Calculated properties

monoclinic Na2H2Cl3F [Pm]
functional: r2SCAN+D3(BJ)-ATM
remark: doubtful: the cell and its end members may not have kept one structure
ΔE_mix vs. Pnnm NaHF2 and Pnnm NaHCl2: 21.62 meV atom⁻¹